Within transition-state theory on HSE06-D3(BJ)//r2SCAN+rVV10, the reaction N-H* + SiHMe3 → N-SiMe3* + H2 (first ligand exchange) on (0001)-oriented beta-Si3N4 with surface concentrations of 6.0 NH2/nm2 and 6.0 NH/nm2 (lateral cell size 1.50 nm²) (remark: r2SCAN+rVV10 missed its lab check on barriers) is found to have a log10 of the reaction rate per free site (s⁻¹) from the gas phase at 1 Torr and 100 °C of -17.1, a log10 of the reaction rate per free site (s⁻¹) from the gas phase at 1 Torr and 200 °C of -13.5, a log10 of the reaction rate per free site (s⁻¹) from the gas phase at 1 Torr and 300 °C of -11.1, a log10 of the reaction rate per free site (s⁻¹) from the gas phase at 1 Torr and 400 °C of -9.4, a base-10 log of the elementary-step rate constant, in s⁻¹, from the adsorbed initial state at 100 °C of -10.5 and a base-10 log of the elementary-step rate constant, in s⁻¹, from the adsorbed initial state at 200 °C of -5.9. The etch step (*O)2SiF2 + HCl(g) → (*O)SiClF2 + *OH (HCl breaking the Si-O back bond; once the site has reacted with 2 HF) on α-quartz SiO2(0001) with a bare, siloxane-reconstructed surface (1.44 nm² slab model) was studied in transition-state theory on HSE06-D3(BJ)//r2SCAN+rVV10 with a CCSD(T) cluster correction (remark: r2SCAN+rVV10 missed its lab check on barriers), where its log10 of the reaction rate per free site in s⁻¹ from the gas phase at 1 Torr and 25 °C equals -19.5, its log10 of the reaction rate per free site in s⁻¹ from the gas phase at 1 Torr and 250 °C equals -10.2, its log10 of the reaction rate per free site in s⁻¹ from the gas phase at 1 Torr and 600 °C equals -5.1, its log base 10 of the per-second reaction rate constant of the adsorbed species at 25 °C equals -13.7 and its log base 10 of the per-second reaction rate constant of the adsorbed species at 250 °C equals -3.1.